Calculations on rhombohedral NbLiS3 (R-3, No. 148) (uniaxial [1-100] strain of +1.5%) with DFT (PBEsol) (remark: doubtful) yield an electron effective mass m* of 0.91 m_0.
With PBE+D3, we obtain for H-LaBO3 (P2_1/m, No. 11) (uniaxial [001] strain of -1%) an electron effective mass m* of 2.76 m_0.